Computed values

Task: estimate the DFT-PBEsol result for the (010) surface of WMo2 (Fmmm) (8.9 Å film).
Answer: density of electronic states g(E) within roughly 0.2 eV on either side of the Fermi level 0.911 states/eV per atom

Q: What does PET-OMat-S (machine-learned potential) give for ordered Mg0.75Zn0.25O (P-43m, cubic)?
A: The B_0 is 117 GPa.

Q: What does DFT-r2SCAN give for a P atom occupying an As lattice site (PAs) in β-Zn2BaAs2 (1 in 10)?
A: The density of electronic states g(E) within roughly 0.4 eV on either side of the Fermi level is 0.031 states/eV per atom.

Q: What does DFT-r2SCAN give for ordered Hf0.25Ti0.75N(010) surface (C2/m, monoclinic) (7.7 Å film)?
A: The WF is 3.07 eV.

Task: estimate the DFT-PBEsol result for bcc elemental iron(111) surface (4.0 Å film).
Answer: maximum local spin moment 2.785 Bohr magnetons

Q: What does PBE0 give for brannerite cadmium metavanadate?
A: The calculated band gap is 4.31 eV.

Q: What does DFT-r2SCAN give for an Al atom occupying a Sn lattice site (AlSn) in SnCoTh (P-62m, hexagonal) (1 in 9)?
A: The density of electronic states g(E) within roughly 0.4 eV on either side of the Fermi level is 0.454 states/eV per atom.

Q: What does DFT-PBEsol give for Ga4AlAs5 (I-4) (remark: without LO-TO splitting)?
A: The highest Γ-point phonon frequency is 345 cm⁻¹.

Task: estimate the DFT-PBEsol result for BaNa4K (P-6m2, hexagonal).
Answer: a-axis lattice constant 7.202 angstrom and c 12.04 angstrom

Task: estimate the HSE06@PBE result for YTaO4 (P21/c).
Answer: calculated band gap 4.65 eV
In the lab, YTaO4 (phase not stated) shows an optical gap of 5.1 eV (absorbance spectrum).

Q: What does DFT-PBEsol give for the (11-20) surface of MgSiN2 (P3m1) (9.3 Å film)?
A: The ionisation energy is 4.71 eV.

Task: estimate the DFT (LDA) result for an Al atom occupying an Ir lattice site (AlIr) in IrO2 (iridium(IV) oxide) (Pa-3, cubic) (25% Al).
Answer: density of electronic states g(E) within roughly 0.4 eV on either side of the Fermi level 0.539 states/eV per atom

Task: estimate the MACE-MPA-0 (machine-learned potential) result for ordered Sc0.25Al0.75N (P-43m, cubic).
Answer: volume per atom 11.6 Å^3/atom

Task: estimate the DFT-r2SCAN result for Cu substituting for Mg (8-fold site) in Li4Mg3Cd (R-3m) (1 in 12).
Answer: density of electronic states g(E) within roughly 0.4 eV on either side of the Fermi level 0.348 states/eV per atom

Q: What does DFT (LDA) give for hexagonal dipalladium silicide(10-10) surface (16.7 Å film)?
A: The average distance from each atom to its closest neighbor is 2.405 angstrom, the film thickness (nucleus to nucleus) is 15.09 angstrom and the shortest interatomic contact is 2.325 angstrom.

Task: estimate the PET-MAD-S 1.6 (machine-learned potential) result for InBN2 (P-4m2, tetragonal).
Answer: volume per atom 9.9 Å^3/atom